crystal & system & theory & remark & position of the +2/+1 level above the valence-band top of orthorhombic HfO₂ [eV] & position of the +1/0 level above the valence-band top of orthorhombic HfO₂ [eV] \\
\hline
vacant O site near the interface of orthorhombic-phase HfO₂(100) on amorphous SiO₂ & site in the amorphous SiO₂ film, 3.3 Å off interface 2, CN = 2 (Si) & r2SCAN meta-GGA & one site in one model; a metastable level in HSE06; the same calculation in HSE06 missed its lab check & 1.24 & 0.14 \\